DFT results

Calculations on a freestanding 0.62-nm-diameter nanowire oriented along the [100] direction of TaC (Fm-3m, cubic) (12-atom Ta6C6 repeat unit) with r²SCAN (remark: not checked against measurements) yield an excess energy over the bulk crystal (0 K) of 1.102 eV/atom and an excess energy per nominal surface area (0 K) of 2.45 J/m².

Calculations on an unsupported 0.45-nm-thick nanosheet with (0001) faces, made of Re (P6_3/mmc, hexagonal) (2-atomic-layer-thick film) with r²SCAN (remark: not checked against measurements) yield an excess energy over the bulk crystal (0 K) of 1.119 eV/atom and an excess energy per nominal surface area (0 K) of 2.72 J/m².

With r²SCAN, we obtain for an unsupported 1.86-nm-thick nanosheet with (101) faces, made of Ru2Al3 (I4/mmm, tetragonal) (31 atomic layers, symmetric Al termination, as-cut d12 = 0.58 Å to the subsurface Al layer) (remark: not checked against measurements) an excess energy over the bulk crystal (0 K, surplus atoms referred to Al metal) of 0.165 eV/atom and an excess energy per nominal surface area (0 K, surplus atoms referred to Al metal) of 1.82 J/m².

With RPBE on rescaled r²SCAN geometries, we obtain for a freestanding 0.63-nm-diameter nanowire oriented along the [100] direction of Cu3Al (Pmmn, orthorhombic) (11 atoms per axial period (Al3Cu8), setting with b longer than a) (remark: not checked against measurements) an excess energy over the bulk crystal (0 K, surplus atoms referred to Al metal) of 0.716 eV/atom and an excess energy per nominal surface area (0 K, surplus atoms referred to Al metal) of 1.44 J/m².

Calculations on a free-standing 1.88 nm thick (001) film of IrSi (Pnma) (24 atomic layers, both faces Si-terminated and cut 0.89 Å above the next Ir layer) with PBEsol on rescaled r²SCAN geometries (remark: not checked against measurements) yield an excess energy over the bulk crystal (0 K) of 0.231 eV/atom and an excess energy per nominal surface area (0 K) of 2.48 J/m².

Calculations on an unsupported 2.32-nm-thick nanosheet with (0001) faces, made of VSi2 (P6_222, hexagonal) (11-atomic-layer-thick film) with RPBE on rescaled r²SCAN geometries (remark: not checked against measurements) yield an excess energy over the bulk crystal (0 K) of 0.133 eV/atom and an excess energy per nominal surface area (0 K) of 1.93 J/m².

With PBEsol on rescaled r²SCAN geometries, we obtain for an unsupported 1.91-nm-thick nanosheet with (110) faces, made of ScAl (Pm-3m, cubic) (8-atomic-layer-thick film) (remark: not checked against measurements) an excess energy over the bulk crystal (0 K) of 0.178 eV/atom and an excess energy per nominal surface area (0 K) of 1.44 J/m².

Calculations on an unsupported 1.46-nm-thick nanosheet with (110) faces, made of OsSi (Pm-3m, cubic) (7-atomic-layer-thick film) with PBEsol on rescaled r²SCAN geometries (remark: not checked against measurements) yield an excess energy over the bulk crystal (0 K) of 0.225 eV/atom and an excess energy per nominal surface area (0 K) of 2.07 J/m².

Calculations on a free-standing 1.84 nm thick (110) film of Ni (Fm-3m) (15 atomic layers) with PBEsol (remark: not checked against measurements) yield an excess energy over the bulk crystal (0 K) of 0.190 eV/atom and an excess energy per nominal surface area (0 K) of 2.70 J/m².

With RPBE on rescaled r²SCAN geometries, we obtain for a freestanding 0.44-nm-diameter nanowire oriented along the [10-10] direction of Pd2Al3 (P-3m1, trigonal) (7-atom Al4Pd3 repeat unit) (remark: not checked against measurements; partly reconstructed from the ideal cut; run without spin, though it may be magnetic) an excess energy over the bulk crystal (0 K, surplus atoms referred to Pd metal) of 1.103 eV/atom and an excess energy per nominal surface area (0 K, surplus atoms referred to Pd metal) of 1.19 J/m².

Calculations on a freestanding 0.76-nm-diameter nanowire oriented along the [110] direction of PtAl2 (Fm-3m, cubic) (11-atom Al7Pt4 repeat unit) with RPBE on rescaled r²SCAN geometries (remark: not checked against measurements; run without spin, though it may be magnetic) yield an excess energy over the bulk crystal (0 K, surplus atoms referred to Pt metal) of 0.632 eV/atom and an excess energy per nominal surface area (0 K, surplus atoms referred to Pt metal) of 1.09 J/m².

Calculations on an unsupported 2.94-nm-thick nanosheet with (11-20) faces, made of TaN (P-6m2, hexagonal) (20-atomic-layer-thick film) with r²SCAN (remark: not checked against measurements; magnetic here, unlike the bulk, perhaps spuriously) yield an excess energy over the bulk crystal (0 K) of 0.154 eV/atom and an excess energy per nominal surface area (0 K) of 3.37 J/m².

Calculations on a freestanding 0.48-nm-diameter nanowire oriented along the [10-10] direction of Cu2Al3 (P-3m1, trigonal) (9-atom Al5Cu4 repeat unit) with RPBE on rescaled r²SCAN geometries (remark: not checked against measurements; partly reconstructed from the ideal cut) yield an excess energy over the bulk crystal (0 K, surplus atoms referred to Cu metal) of 0.889 eV/atom and an excess energy per nominal surface area (0 K, surplus atoms referred to Cu metal) of 1.14 J/m².

Calculations on a freestanding 1.15-nm-diameter nanowire oriented along the [2-1-10] direction of Ni2Al3 (P-3m1, trigonal) (31-atom Al19Ni12 repeat unit) with PBEsol on rescaled r²SCAN geometries (remark: not checked against measurements) yield an excess energy over the bulk crystal (0 K, surplus atoms referred to Al metal) of 0.634 eV/atom and an excess energy per nominal surface area (0 K, surplus atoms referred to Al metal) of 2.17 J/m².

With PBEsol on rescaled r²SCAN geometries, we obtain for a free-standing 1.16 nm thick (0001) film of Al3Ir (P63/mmc) (9 atomic layers, both faces Al-terminated and cut 1.32 Å above the next Al/Ir layer) (remark: not checked against measurements) an excess energy over the bulk crystal (0 K) of 0.259 eV/atom and an excess energy per nominal surface area (0 K) of 1.58 J/m².

With PBEsol on rescaled r²SCAN geometries, we obtain for an unsupported 1.12-nm-thick nanosheet with (100) faces, made of PdSi (Pnma, orthorhombic) (16-atomic-layer slab, Si-terminated on both sides, unrelaxed spacing of 0.97 Å to the subsurface Pd layer) (remark: not checked against measurements) an excess energy over the bulk crystal (0 K) of 0.295 eV/atom and an excess energy per nominal surface area (0 K) of 1.80 J/m².